Pt$_{3}$Ni$_{5}$ in R-3m, external pressure of 2.5 GPa | MS-B86bl | magnetic moment 0.58 μB/atom
Fr$_{2}$Bi$_{3}$ in Fmmm | DFT-HSE06 | theoretical band gap 0.00 eV
La2AsBr2 in #164 | r²SCAN+D3(BJ) | volume 32.4 Å³/atom
ordered Sr$_{0.25}$Ca$_{0.75}$Po in Pm-3m, under biaxial strain of +1% in the (110) plane | DFT-HSE06 | theoretical band gap 2.14 eV
BaSb$_{4}$O$_{6}$ in P4/mmm | revTPSS | density of states within about 0.4 eV of the Fermi level 0.135 states/eV per atom
Sr$_{2}$MgH$_{6}$ in P-3m1 | DFT (LDA) | volume 11.4 Å³/atom
RuGe$_{2}$ in C2/m | SG4 | volume 15.2 Å³/atom
In$_{4}$Ga$_{3}$N$_{6}$Sb in R3m | DFT-PBEsol | formation energy -0.02 eV/atom